Computed values

Crystal & Case & Method & Remark & Unrelaxed trap level (+2 → +1, initial-state geometry) above the valence band top of amorphous Al$_2$O$_3$ [eV] & E$_{rel}$ (q: +2 → +1, after the vertical transition) [eV] & Mass-weighted displacement ΔQ between charge states +2 and +1 [amu^½ Å] \\
\hline
an O vacancy near the interface of amorphous Al2O3 on amorphous SiO2 & 0.5 Å into the amorphous SiO2 from interface 1, at a site bonded to 1 Al + 1 Si & hybrid DFT (HSE06) & one site in one model; a metastable level; this method missed its lab check; includes rebonding & 5.09 & 2.40 & 7.7 \\